GGA-PBEsol run on cubic W (space group Im3̄m), randomly placed interstitial N atoms, N_defects/N_sites = 6.0/100 finished: shortest distance from N to the nearest N = 2.88 Å, shortest distance from N to the nearest W = 1.91 Å, shortest distance from W to the nearest W = 2.50 Å